Calculated properties

At the PBEsol on HSE06 geometries level, the Ga–N complex (Ga_Al–Nᵢ) in aluminium nitride (charge +2, spin 1/2, about C1 symmetry, nucleus: Al with 4 N at 1.83 to 1.95 Å, 2.79 Å from the atom with the most spin) (remark: the isotropic part lacks core polarization) shows an isotropic ²⁷Al HFCC of 53.9 MHz and a ²⁷Al dipolar hyperfine coupling b (A∥ = a_iso + 2b) of 8.81 MHz.